Formula & Case & Method & Remark & Effective coordination number (ECN) in cation layer 1, counting from the face with higher E$_{vac}$ & Effective coordination number (ECN) in cation layer 2, counting from the face with higher E$_{vac}$ & Effective coordination number (ECN) in cation layer 3, counting from the face with higher E$_{vac}$ & Effective coordination number (ECN) in cation layer 4, counting from the face with higher E$_{vac}$ & Effective coordination number (ECN) in cation layer 5, counting from the face with higher E$_{vac}$ \\
\hline
freestanding (101)-oriented tetragonal HfO$_{2}$ (P42/nmc) thin film with a thickness of 5 cation layers & orientation given for a 3.6 × 3.6 × 5.2 Å bulk cell, excess oxygen bound as peroxide, 4 O per 45 Å² cell on each surface & r2SCAN+rVV10 & not checked against measurements; the film left that phase as it relaxed, and what it became depends on the search & 7.4 & 6.1 & 6.0 & 6.3 & 7.1 \\